| Compound | Space group | System | Functional | Remark | Surface energy [J/m²] |
|---|---|---|---|---|---|
| WPt5Zn4 | P4/mmm, no. 123 | (110) surface plane, 7.9 Å thick film | r2SCAN+rVV10 | - | 2.38 |
| Cu2SiSeTe2 | Cmc2_1, no. 36 | (010) surface plane, 10.5 Å thick film | r²SCAN | - | 0.23 |
| Ir3Rh2 | I4/mmm | (110) surface, 3.8 Å film | vdW-DF | doubtful: it includes the strain energy of another functional's geometry | 2.64 |
| BaIn3Bi | I4mm, no. 107 | (100) surface plane, 4.9 Å thick film | LDA | doubtful: it includes the strain energy of another functional's geometry | 0.55 |
| V5MoMn4 | P4/mmm, no. 123 | (101) surface plane, 11.3 Å thick film | PBEsol | - | 3.57 |
| Ba2SnBi2 | Immm, no. 71 | (010) surface plane, 11.1 Å thick film | PBEsol | - | 0.47 |
| Cs2CaF4 | I4/mmm, no. 139 | (001) surface plane, 7.4 Å thick film | LDA | doubtful: it includes the strain energy of another functional's geometry | 0.24 |
| Ti2Ru | Cmcm, no. 63 | (010) surface plane, 13.2 Å thick film | HSE06 | doubtful: it includes the strain energy of another functional's geometry | 2.74 |